DFT results

* amorphous phase of In-Ga-Zn-O with 1:2:1 cation stoichiometry, O atom (bonded to 1 In, 1 Ga and 2 Zn at 1.96 to 2.17 Å), defect-free, quenched sample 2: HSE06 on r²SCAN geometries (remark: such values missed their lab check; a learned potential made the glass) C_Q (e²qQ/h) of ¹⁷O 3.86 MHz
* gas-phase dissociation CuCl(py) → Cu(py) + Cl, py: pyridine: ωB97M-V//ωB97X-D3(BJ) (remark: not checked against measurements) BDE at 0 K 5.06 eV
* bare Co(0001), MoCl5 adsorbed, 0.84 nm² cell: transition-state theory on optB88-vdW//r²SCAN+rVV10 (remark: not checked against measurements; the adsorbed molecule has a nearly broken bond) Arrhenius activation energy of molecular desorption at 250 °C 3.80 eV, log10 of the molecular desorption rate constant in s⁻¹ at 150 °C -27.8, log10 of the molecular desorption rate constant in s⁻¹ at 250 °C -19.2, log10 of the molecular desorption rate constant in s⁻¹ at 350 °C -13.3, log10 of the molecular desorption rate constant in s⁻¹ at 450 °C -9.1
* the 180° domain wall on (21-30) in wurtzite ZnO, an IDB* with a kink every 2½ cells, whose step moves those kinks, at -4% biaxial strain across the polar axis: r²SCAN+rVV10 (remark: not checked against measurements) domain wall energy per unit area 270.1 mJ/m², domain-wall migration barrier per unit area 151.1 mJ/m², domain-to-domain polarization change, ΔP 207.7 μC/cm2
* Sc-substituted rutile TiO2 (16-f.u. supercell, 2 Sc_Ti, 1 oxygen vacancy), lowest arrangement found, stress-free, space group P1: HSE06 on r²SCAN+rVV10 geometries (remark: not checked against measurements; the rutile cell can't hold a distortion that may lower it) calculated band gap Eg 3.65 eV
* Y/F co-substituted polar orthorhombic ZrO2, Y at 3.12% of the cation sublattice and F at 1.56% of the anion sublattice, stress-free, one quasi-random Zr31YO63F cell, uniform polarization reversal through the tetragonal structure: PBEsol (remark: not checked against measurements) switching barrier Eb 40.7 meV per formula unit, ΔE between final and initial polarization states, E_final − E_initial, with dopants kept on their original sites 2.9 meV per formula unit, half the switched polarization along c 52.4 μC/cm2
* ferroelectric LiTaO3 in R3c, N on O's site: G0W0@r²SCAN + r²SCAN relaxation energies (remark: an unsure finite-size correction; the host's gap is unsure; not converged with the cell's size; not checked against measurements) trap level Et − Ev (+4/+5) 1.49 eV
* fcc metallic lithium: PBEsol (remark: not checked against measurements) λep 0.403, electron–phonon transport coupling parameter 0.409, logarithmic average phonon frequency ω_log 18.0 meV [experimental value: Li (phase not stated): electron–phonon coupling constant 0.4 (recommended thermodynamic lambda)]
* β-gallia in C2/m, No. 12, C_O-Ge_Ga pair, charge -1, on the O site with 4 Ga at 1.87 to 2.07 Å and the Ga site with 4 O at 1.84 to 1.87 Å, atom: Ga with 1 C at 1.95 Å and 5 O at 1.96 to 2.23 Å, 1.9 Å from the defect: r2SCAN QTAIM atomic charge of Ga in the ground state 1.81 e, Bader charge difference Δq of Ga (defective minus pristine crystal) -0.19 e
* amorphous phase of In-Ga-Zn-O with 5:1:6 cation stoichiometry, Ga atom (with a share of the trapped electrons; neighbours O at 1.82, 1.86 and 1.91 Å; nearest metal In at 2.71 Å; 1.48 Å from the defect) at an O vacancy (charge 0; the missing O was bonded to 1 In, 1 Ga and 2 Zn; nearest metals Ga at 1.5 Å, In at 2.0 Å, Zn at 2.1 Å, Zn at 2.8 Å and Zn at 2.9 Å): r²SCAN ΔSCF (remark: not checked against measurements; a learned potential made the glass) Ga 2p binding energy relative to the average for gallium in the defect-free film -0.55 eV
* cyclo[CCCH2CHCHCCHCH](ads) on Rh(111): optB88-vdW//rev-vdW-DF2 (remark: the same calculation in rev-vdW-DF2 missed its lab check) formation energy relative to CH4(g) and H2(g) 8.01 eV
* gas-phase dissociative electron attachment e⁻ + Rh(EtCp)(cod) → Rh(EtCp)⁻ + cod, cod: 1,5-cyclooctadiene: B2GP-PLYP-D3(BJ)//ωB97X-D3(BJ) (remark: not checked against measurements) 0 K thermochemical threshold energy 3.66 eV
* Si0.5Ge0.5(100)-(2×1) with one H per dimer atom, etch step (*Ge)2(*SiH)GeH + Cl2(g) → (*Ge)2GeHCl + *SiHCl (Cl2 breaking the Ge-Si dimer bond), 1.22 nm² cell: transition-state theory on HSE06-D3(BJ)//r²SCAN+rVV10 with a ωB97M-V cluster correction (remark: r2SCAN+rVV10 missed its lab check on barriers; a lower path may exist; one random arrangement of the alloy) log10 of the rate of passing over the activation barrier in s⁻¹ per available site, gas reactant at 1 Torr, 25 °C -8.3, log10 of the rate of passing over the activation barrier in s⁻¹ per available site, gas reactant at 1 Torr, 250 °C -3.5, log10 of the rate of passing over the activation barrier in s⁻¹ per available site, gas reactant at 1 Torr, 600 °C -0.7, log10 k (k in s⁻¹) at 25 °C, starting from the adsorbed state -0.8, log10 k (k in s⁻¹) at 250 °C, starting from the adsorbed state 4.9
* t-phase ZrO2 (P42/nmc) with 3.12% Ca (cation-site basis) and 1.56% compensating O vacancies (O-site basis), clamped to the polar phase's (001) plane at -2% biaxial strain, in its own lowest orientation, one quasi-random Zr31CaO63 cell: LDA (remark: the same calculation in r2SCAN+rVV10 missed its lab check) orientationally averaged static dielectric constant, clamped cell 34.1, static permittivity normal to the film at fixed strain, with its fourfold axis in the film's plane 42.7, lowest eigenvalue of the clamped static dielectric tensor 21.3, median principal value of the static relative permittivity tensor, constant strain 37.8, largest principal static relative permittivity ε^S 43.1
* the reaction Ru(chd)* + O* → Ru(cyclo[CH2CHCHCHCHCH])* + OH* on Ru(0001), chd: 1,3-cyclohexadiene: optB88-vdW//rev-vdW-DF2 (remark: the same calculation in rev-vdW-DF2 missed its lab check) activation energy relative to the separately adsorbed reactants 1.38 eV
* a-InGaZnO4 model prepared by cooling at 270 K/ps, Ga atom (bonded to 4 O at 1.85 to 1.91 Å), defect-free, quenched sample 5: r2SCAN (remark: such values missed their lab check; a learned potential made the glass) ⁷¹Ga NMR quadrupolar coupling parameter C_Q 13.6 MHz, asymmetry parameter of the nuclear quadrupole interaction 0.82